RPBE on rescaled PBEsol geometries predicts that a free-standing 1.2 nm thick (111) film of Ni (Fm-3m) (6 atomic layers, 300 K, current along [10-1]) (remark: not checked against measurements) has a ballistic Landauer conductance per unit width at μ − E_F = -0.2 eV of 24.7 G₀/nm, a ballistic Landauer conductance per unit width at μ − E_F = -0.1 eV of 24.4 G₀/nm, a ballistic Landauer conductance per unit width at μ − E_F = +0.1 eV of 25.5 G₀/nm and a ballistic Landauer conductance per unit width at μ − E_F = +0.2 eV of 23.0 G₀/nm.
r²SCAN gives a free-standing 1.25 nm thick (110) film of OsSi (Pm-3m) (6 atomic layers, 300 K, current along [1-10]) (remark: not checked against measurements) a ballistic conductance per unit width of 8.12 G₀/nm, a Sharvin conductance per unit cross section G_Sh/A of 0.504 ×10¹⁵ S/m², a Sharvin conductance per unit area relative to the bulk value of 1.10 and a σ/σ_bulk in the constant relaxation time approximation with τ = τ_bulk of 0.580.
r²SCAN gives a free-standing 1.04 nm thick (0001) film of Pt2Al3 (P-3m1) (10 atomic layers, both faces Al-terminated and cut 0.97 Å above the next Pt layer, 300 K, current along [11-20]) (remark: not checked against measurements) a ballistic Landauer conductance per unit width at μ − E_F = -0.2 eV of 6.91 G₀/nm, a ballistic Landauer conductance per unit width at μ − E_F = -0.1 eV of 6.62 G₀/nm, a ballistic Landauer conductance per unit width at μ − E_F = +0.1 eV of 5.62 G₀/nm and a ballistic Landauer conductance per unit width at μ − E_F = +0.2 eV of 5.31 G₀/nm.
PBEsol on rescaled r²SCAN geometries gives a free-standing 1.17 nm thick (001) film of tetragonal AsTa (I41md) (asymmetric slab of 8 atomic layers, ordered H adlayer (8.4 atoms/nm²) on the Ta-terminated top surface, 300 K, transport along the lower-conductivity in-plane <100> direction) (remark: not checked against measurements) a ballistic Landauer conductance per unit width at μ − E_F = -0.2 eV of 4.79 G₀/nm, a ballistic Landauer conductance per unit width at μ − E_F = -0.1 eV of 4.56 G₀/nm, a ballistic Landauer conductance per unit width at μ − E_F = +0.1 eV of 3.89 G₀/nm and a ballistic Landauer conductance per unit width at μ − E_F = +0.2 eV of 2.66 G₀/nm.
r²SCAN predicts that a free-standing 0.46 nm thick (100) film of cubic AlNb3 (Pm-3n) (3 atomic layers thick, Al/Nb-terminated on both sides, at 300 K, current parallel to the better-conducting in-plane <100> axis) (remark: not checked against measurements; magnetic here, unlike the bulk, perhaps spuriously; functionals differ widely on its moments) has a ballistic Landauer conductance per unit width at μ − E_F = -0.2 eV of 3.01 G₀/nm, a ballistic Landauer conductance per unit width at μ − E_F = -0.1 eV of 3.14 G₀/nm, a ballistic Landauer conductance per unit width at μ − E_F = +0.1 eV of 3.74 G₀/nm and a ballistic Landauer conductance per unit width at μ − E_F = +0.2 eV of 3.95 G₀/nm.
r²SCAN gives a free-standing 0.79 nm thick (100) film of cubic Al2Pt (Fm-3m) (thickness 5 atomic layers, two Al-terminated surfaces, T = 300 K, I ∥ [001]) (remark: not checked against measurements) a ballistic Landauer conductance per unit width at μ − E_F = -0.2 eV of 7.86 G₀/nm, a ballistic Landauer conductance per unit width at μ − E_F = -0.1 eV of 7.98 G₀/nm, a ballistic Landauer conductance per unit width at μ − E_F = +0.1 eV of 8.30 G₀/nm and a ballistic Landauer conductance per unit width at μ − E_F = +0.2 eV of 8.01 G₀/nm.
PBEsol + non-self-consistent spin-orbit coupling on rescaled r²SCAN geometries predicts that a free-standing 1.2 nm thick (10-10) film of hexagonal Si2Ta (P6222) ([1-210] transport at 300 K, 17-atomic-layer slab with two Si-terminated surfaces, each cleaved 0.66 Å above the underlying Si layer) (remark: not checked against measurements) has a ballistic Landauer conductance per unit width at μ − E_F = -0.2 eV of 3.66 G₀/nm, a ballistic Landauer conductance per unit width at μ − E_F = -0.1 eV of 3.71 G₀/nm, a ballistic Landauer conductance per unit width at μ − E_F = +0.1 eV of 4.05 G₀/nm and a ballistic Landauer conductance per unit width at μ − E_F = +0.2 eV of 3.80 G₀/nm.
PBEsol on rescaled r²SCAN geometries gives a free-standing 0.78 nm thick (10-11) film of hexagonal NbSi2 (P6222) ([11-2-3] transport at 300 K, 20-atomic-layer slab with two Si-terminated surfaces, each cleaved 0.67 Å above the underlying Si layer) (remark: not checked against measurements; partly reconstructed from the ideal cut) a ballistic conductance per unit width of 1.86 G₀/nm, a Sharvin conductance per unit cross section G_Sh/A of 0.185 ×10¹⁵ S/m², a Sharvin conductance per unit area relative to the bulk value of 0.490 and a σ/σ_bulk in the constant relaxation time approximation with τ = τ_bulk of 0.215.
RPBE on rescaled r²SCAN geometries gives a free-standing 1.08 nm thick (0001) film of hexagonal Os (P63/mmc) (slab of 5 atomic layers, ordered H adlayer (7.7 atoms/nm²) on the top surface, 300 K, transport along [1-100]) (remark: not checked against measurements) a ballistic Landauer conductance per unit width at μ − E_F = -0.2 eV of 17.5 G₀/nm, a ballistic Landauer conductance per unit width at μ − E_F = -0.1 eV of 18.4 G₀/nm, a ballistic Landauer conductance per unit width at μ − E_F = +0.1 eV of 18.7 G₀/nm and a ballistic Landauer conductance per unit width at μ − E_F = +0.2 eV of 19.2 G₀/nm.
RPBE on rescaled r²SCAN geometries gives a free-standing 1.75 nm thick (112) film of tetragonal NbP (I41md) (16-atomic-layer slab, asymmetrically terminated, topmost layer Nb, 300 K, J ∥ [11-1]) (remark: not checked against measurements; functionals differ widely on its moments) a ballistic conductance per unit width of 2.40 G₀/nm, a Sharvin conductance per unit cross section G_Sh/A of 0.106 ×10¹⁵ S/m², a Sharvin conductance per unit area relative to the bulk value of 2.86 and a σ/σ_bulk in the constant relaxation time approximation with τ = τ_bulk of 1.56.
PBEsol + non-self-consistent spin-orbit coupling on rescaled r²SCAN geometries gives a free-standing 0.5 nm thick (100) film of AuAl2 (Fm-3m) (3 atomic layers, both faces Al-terminated, 300 K, current along [001]) (remark: not checked against measurements) a ballistic Landauer conductance per unit width at μ − E_F = -0.2 eV of 5.39 G₀/nm, a ballistic Landauer conductance per unit width at μ − E_F = -0.1 eV of 5.65 G₀/nm, a ballistic Landauer conductance per unit width at μ − E_F = +0.1 eV of 6.56 G₀/nm and a ballistic Landauer conductance per unit width at μ − E_F = +0.2 eV of 6.66 G₀/nm.
RPBE on rescaled r²SCAN geometries gives a free-standing 0.7 nm thick (0001) film of hexagonal Ti (P63/mmc) (at 300 K, for charge transport in the [11-20] direction in a slab of 3 atomic planes) (remark: not checked against measurements; functionals differ widely on its moments) a ballistic conductance per unit width of 9.48 G₀/nm, a Sharvin conductance per unit cross section G_Sh/A of 1.04 ×10¹⁵ S/m², a Sharvin conductance per unit area relative to the bulk value of 1.68, a σ/σ_bulk in the constant relaxation time approximation with τ = τ_bulk of 1.43 and a majority-spin fraction of the ballistic conductance of 52 %.
r²SCAN gives a free-standing 0.84 nm thick (100) film of orthorhombic AlCu3 (Pmmn) (4 atomic planes, setting with b longer than a, at 300 K, conduction along [001]) (remark: not checked against measurements) a ballistic Landauer conductance per unit width at μ − E_F = -0.2 eV of 9.51 G₀/nm, a ballistic Landauer conductance per unit width at μ − E_F = -0.1 eV of 9.38 G₀/nm, a ballistic Landauer conductance per unit width at μ − E_F = +0.1 eV of 10.3 G₀/nm and a ballistic Landauer conductance per unit width at μ − E_F = +0.2 eV of 9.96 G₀/nm.
PBEsol on rescaled r²SCAN geometries predicts that a free-standing 0.7 nm thick (110) film of cubic Nb (Im-3m) (slab of 3 atomic layers, ordered F adlayer (6.4 atoms/nm²) on the top surface, 300 K, transport along [1-1-1]) (remark: not checked against measurements) has a ballistic Landauer conductance per unit width at μ − E_F = -0.2 eV of 9.63 G₀/nm, a ballistic Landauer conductance per unit width at μ − E_F = -0.1 eV of 9.68 G₀/nm, a ballistic Landauer conductance per unit width at μ − E_F = +0.1 eV of 9.95 G₀/nm and a ballistic Landauer conductance per unit width at μ − E_F = +0.2 eV of 10.1 G₀/nm.
r²SCAN gives a free-standing 1.8 nm thick (100) film of cubic HfN (Fm-3m) (at 300 K, for charge transport in the [001] direction in a slab of 8 atomic planes) (remark: not checked against measurements) a ballistic Landauer conductance per unit width at μ − E_F = -0.2 eV of 20.9 G₀/nm, a ballistic Landauer conductance per unit width at μ − E_F = -0.1 eV of 20.9 G₀/nm, a ballistic Landauer conductance per unit width at μ − E_F = +0.1 eV of 20.8 G₀/nm and a ballistic Landauer conductance per unit width at μ − E_F = +0.2 eV of 21.3 G₀/nm.
PBEsol on rescaled r²SCAN geometries predicts that a free-standing 1.24 nm thick (111) film of orthorhombic Si2Ti (Fddd) (a < b < c setting, 20 atomic layers, Si-terminated on both faces with the cut 0.28 Å above the next Si layer, ordered O adlayer of 4.4 atoms/nm² on the top face, 300 K, current along [1-10]) (remark: not checked against measurements; partly reconstructed from the ideal cut) has a ballistic conductance per unit width of 6.84 G₀/nm, a Sharvin conductance per unit cross section G_Sh/A of 0.429 ×10¹⁵ S/m², a Sharvin conductance per unit area relative to the bulk value of 0.687 and a σ/σ_bulk in the constant relaxation time approximation with τ = τ_bulk of 0.336.